First-principles data

We ran DFT (LDA) on BaO₆RuSrTi (P4/mmm) (2:2 superlattice) (remark: doubtful) and found that its density of states within about 0.4 eV of the Fermi level is 0.380 states/eV per atom and its largest spin moment on one atom is 0.041 μB.